DFT results

PBEsol predicts that Y3Sc2InN6 (space group P3m1) has a calculated minimum direct energy gap of 0.924 eV.
PBE predicts that SnSi₃Ge₄ (space group #25) (biaxially strained by -1% in the (001) plane) has a longest Sn bond length in the first coordination shell of 2.633 Å and a strain along the (001) plane normal of 0.745 %.
PBE+D3 predicts that BAl₇P₈ (space group #160) has an enthalpy of formation of -0.51 eV/atom.
GLLB-SC predicts that cubic potassium hexabromostannate has an effective mass of electrons of 0.38 m_e.
PBE gives Ba₃AlAs₃ (space group #64) a harmonic mean of the directional hole effective masses of 0.677 m_e.
PBE predicts that YCoGe (space group #62) has a maximum site-projected spin moment of 0.000 μ_B.
r2SCAN+D3(BJ)-ATM predicts that ScBN₂ (space group #166) (remark: doubtful: the cell is unstable against strain in DFT) has a single-crystal elastic constant C11 of 265.5 GPa, a single-crystal elastic constant C12 of 378.0 GPa, a single-crystal elastic constant C13 of 122.4 GPa, a single-crystal elastic constant C33 of 580.2 GPa and a single-crystal elastic constant C44 of -15.47 GPa.
SevenNet-0 (machine-learned potential) predicts that LuGaO3 (space group P63/mmc) has an enthalpy of formation of -2.82 eV/atom.
PBE gives zinc oxide (ZnO) (space group #216) (biaxially strained by -0.5% in the (111) plane) an elastic strain energy of 0.450 meV/atom and a mean in-plane stress σ∥ (positive = tensile) of -1.176 GPa.
PBE predicts that AgAu₂N (space group #123) (biaxially strained by +1% in the (001) plane) (remark: without LO-TO splitting) has a maximum zone-center phonon frequency (no LO-TO splitting) of 441 cm⁻¹.
PBE+D3 gives wurtzite indium antimonide ([11̄00] axis strained uniaxially by +2.4%) an elastic strain energy of 3.366 meV/atom and an applied uniaxial stress (σ > 0 for tension) of 1.287 GPa.
PBEsol predicts that MoSiC₂ (space group #115) (ε_biax = +3% in the (001) plane, all other strains zero) has a density of states N(E) averaged over approximately EF ± 0.2 eV of 0.668 states/eV per atom, an average vF of 3.924 10⁵ m/s, an elastic strain energy of 26.73 meV/atom and a mean in-plane stress σ∥ (positive = tensile) of 11.86 GPa.